formula & system & method & min. d(C–Cu), adsorbate C to surface Cu [Å] & largest change in C-C bond length on adsorption [Å] \\
\hline
2,4-dimethyl-1,3-pentadiene adsorbed on bare Cu(111) & molecularly adsorbed at 1.14 per nm² & r2SCAN+rVV10 & 2.22 & 0.045 \\